{"formula": "Na2MgP2O7", "sg": "R32", "xc": "r²SCAN with spin–orbit coupling", "spin-orbit-induced spin splitting in the valence band [meV]": 0.00, "spin splitting Δ_CB [meV]": 0.00}
{"formula": "NiCuSi", "sg": "P21/m", "xc": "r²SCAN", "mean atoms-in-molecules (AIM) basin volume for Ni [Å³]": 11.0, "mean atoms-in-molecules (AIM) basin volume for Cu [Å³]": 11.7, "mean atoms-in-molecules (AIM) basin volume for Si [Å³]": 12.5}
{"formula": "monoclinic RDP", "sg": "P21/m", "xc": "r²SCAN", "formation enthalpy [eV/atom]": -1.95, "observed": "RbH2PO4 (I-42d): formation enthalpy -1569.7 kJ/mol (298 K)"}
{"formula": "YPd2Zn2", "sg": "P21/m", "xc": "r²SCAN", "g(E_F) [per eV per atom]": 0.47}
{"formula": "K2InSi4O10(OH)", "sg": "P21/m", "xc": "r²SCAN shifted to the HSE06 gap", "direct optical absorption onset E_onset at 1 μm⁻¹ [eV]": 6.45, "theoretical optical absorption onset relative to E_g [eV]": 0.45, "direct optical absorption onset E_onset at 10 μm⁻¹ [eV]": 7.39, "direct absorption coefficient at 589 nm [per μm]": 0.00, "maximum theoretical PV efficiency for a 0.5-micrometer-thick absorber (direct absorption only) [%]": 0.0}
{"formula": "Y3Mg3PtCuZn", "sg": "P-6", "xc": "r²SCAN", "absorptive part of the interband relative permittivity at 3 eV": 7.7, "absorptive part of the interband relative permittivity at 5 eV": 6.2}
{"formula": "Y2Hf2N3", "sg": "C2/m", "xc": "r²SCAN", "shear modulus [GPa]": 114, "E-modulus [GPa]": 278, "Poisson coefficient": 0.22, "D_calc [g/cm^3]": 9.03, "bulk modulus [GPa]": 163, "universal elastic anisotropy (A_U)": 0.31}
{"formula": "Mg16VAl12", "sg": "R3m", "xc": "r²SCAN", "shortest Al–Al distance [Å]": 2.64, "Mg–V nearest-neighbor distance [Å]": 2.85, "Mg–Al nearest-neighbor distance [Å]": 2.87, "shortest Mg–Mg distance [Å]": 3.01}
{"formula": "La4PtIn", "sg": "F-43m", "xc": "r²SCAN", "La 5d contribution to N(E_F) in states per eV per La atom": 0.99, "La 4f contribution to N(E_F) in states per eV per La atom": 0.11, "Pt 5d contribution to N(E_F) in states per eV per Pt atom": 0.14, "In 5s contribution to N(E_F) in states per eV per In atom": 0.033, "In 5p contribution to N(E_F) in states per eV per In atom": 0.51}
{"formula": "Ba3SrSi8O8N8", "sg": "P1", "xc": "r²SCAN", "C11 [GPa]": 248, "C12 [GPa]": 39.9, "C13 [GPa]": 31.4, "C22 [GPa]": 132, "C23 [GPa]": 57.7, "C33 [GPa]": 175}
{"formula": "C13H14BClN4O4", "sg": "P-1", "xc": "r²SCAN+rVV10", "Cl NQCC (absolute value) [MHz]": 67.9, "highest-frequency Cl NQR line [MHz]": 34.1}
{"formula": "Cu3CdTi4O12", "sg": "Im-3", "xc": "r²SCAN", "shear modulus [GPa]": 112, "E-modulus [GPa]": 288, "Poisson coefficient": 0.29, "D_calc [g/cm^3]": 5.66, "bulk modulus [GPa]": 232, "universal elastic anisotropy (A_U)": 0.11}
{"formula": "PdCl5", "sg": "P-1", "xc": "r²SCAN+rVV10", "intralayer electron effective mass [m_e]": 2.6, "m*_DOS (electrons) [m_e]": 4.6, "electron effective density of states (Nc) at room temperature [per cm³]": 2.4e+20, "splitting between the lowest CB and the next like-spin CB [eV]": 0.04, "effective mass of holes [m_e]": 1.9, "hole eff. mass (in-plane) [m_e]": 1.4}
{"formula": "Ti2Mo4In3C3", "sg": "C2/c", "xc": "r²SCAN", "number of electrons in occupied 5p states per In atom": 2.2, "In 5p-band center vs. E_F (occupied states) [eV]": -3.53, "number of electrons in occupied 2p states per C atom": 3.2, "C 2p-band center vs. E_F (occupied states) [eV]": -5.05}
{"formula": "ZrPtZn11", "sg": "C2/m", "xc": "r²SCAN", "optical reflectivity R at 450 nm [%]": 51, "optical reflectivity R at 550 nm [%]": 54, "optical reflectivity R at 633 nm [%]": 59, "optical reflectivity R at 650 nm [%]": 60}
{"formula": "Na2LiUSe4", "sg": "Fmmm", "xc": "r²SCAN", "m*_DOS (electrons) [m_e]": 7.1, "electron effective density of states (Nc) at room temperature [per cm³]": 4.8e+20, "splitting between the lowest CB and the next like-spin CB [eV]": 0.01, "effective mass of holes [m_e]": 1.7, "hole density-of-states effective mass [m_e]": 2.3, "effective valence band density of states (300 K) [per cm³]": 8.9e+19}
{"formula": "NiPd2Pt6", "sg": "C2/m", "xc": "r²SCAN", "nickel site moment [μB]": 1.17, "palladium site moment [μB]": 0.19}
{"formula": "elemental phosphorus", "sg": "P-3m1", "xc": "r²SCAN+rVV10 shifted to the HSE06 gap", "long-wavelength refractive index": 2.98, "high-frequency relative permittivity": 8.87, "RI at 589 nm": 3.29, "long-wavelength Δn": 0.660, "optical birefringence at 589 nm": 0.792, "direct optical absorption onset E_onset at 1 μm⁻¹ [eV]": 2.46, "observed": "P (black phosphorus, Cmce): size of the birefringence 0.245 (at 520 nm); P (yellow, I-43m): refractive index 2.1168"}
{"formula": "indium(II) sulfide", "sg": "R3m", "xc": "r²SCAN", "distance to the convex hull [meV per atom]": 98, "cohesive energy [eV/atom]": 3.28, "D_calc [g/cm^3]": 5.04, "observed": "InS (Pnnm): density 5.18 g/cm³"}
{"formula": "MnCo2ZnC", "sg": "P4/mmm", "xc": "r²SCAN", "manganese site moment [μB]": 2.89, "cobalt site moment [μB]": 1.31, "zinc site moment [μB]": -0.09, "carbon site moment [μB]": -0.09}
{"formula": "CaLaBi", "sg": "I4/mmm", "xc": "r²SCAN+rVV10", "average Ca Bader charge [e]": 1.37, "average La Bader charge [e]": 0.53, "average Bi Bader charge [e]": -1.90}
{"formula": "AuGa", "sg": "Pnma", "xc": "r²SCAN", "absorptive part of the interband relative permittivity at 3 eV": 11, "absorptive part of the interband relative permittivity at 5 eV": 4.0}
{"formula": "V3Ir2Pt3", "sg": "Immm", "xc": "r²SCAN", "volume dependence of the magnetic moment, ∂ln m/∂ln V": 6.34, "bulk modulus [GPa]": 245}
{"formula": "AgNiSe3", "sg": "C2/m", "xc": "r²SCAN", "average volume per atom [Å^3/atom]": 20.3}